Compound; Symmetry; Functional; Crystal density [g cm⁻³]; Decomposition energy ΔEd (compound minus competing phases) [meV atom⁻¹]; Atomisation energy per atom [eV per atom]; experiment
zinc diphosphide; P2₁/c; r2SCAN; 3.61; 25; 3.05; ZnP2 (β, monoclinic, P21/c): density 3.55 g/cm³